Calculated properties

the third transition state in the aqueous cleavage of the Si-Si bond of SiH(OH)-SiH2 in the ring SiH(OH)(SiH2)3 (a cluster model of amorphous silicon) by OH⁻ (3 further explicit waters, etchant at 1 mol/L, associative path; at this point: 2 H transfers) was studied in ωB97M-V/SMD//B3LYP-D4, where its central Si atomic charge (IAO) equals 1.24 e and its net atomic charge of the leaving Si from IAO population analysis equals -0.05 e.

Within ωB97M-V/SMD//B3LYP-D4, the second intermediate in the aqueous oxidation of the Si-Si bond of SiH2-SiH2 in the ring SiH2(SiH2)3 (a cluster model of amorphous silicon) by HO2⁻ (3 further explicit waters, etchant at 1 mol/L, multistep oxidation; at this point: with the bond broken and nothing in its place) is found to have a central Si atomic charge (IAO) of -0.36 e and a net atomic charge of the leaving Si from IAO population analysis of 0.81 e.

Within ωB97M-V/SMD//B3LYP-D4, the third intermediate in the aqueous cleavage of the Si-Si bond of SiH2(SiH3)-SiH3 (a cluster model of silicon) by HF2⁻ (3 further explicit waters, etchant at 1 mol/L, associative path; at this point: with the bond broken and a new group on the center) is found to have a central Si atomic charge (IAO) of 0.95 e and a net atomic charge of the leaving Si from IAO population analysis of -0.27 e.

Within ωB97M-V/SMD//B3LYP-D4, the INT2 structure on the aqueous-phase pathway for Si–Sn scission of SiH3-SnH3 (a molecular model of SiGeSn) by the OH⁻ anion (3 further explicit waters, etchant at 1 mol/L, associative path; at this point: with the bond broken and a new group on the center) is found to have a central Si atomic charge (IAO) of 1.04 e, a net atomic charge of the leaving Sn from IAO population analysis of -0.14 e and a Wiberg bond order of the new Si–O bond of 0.76.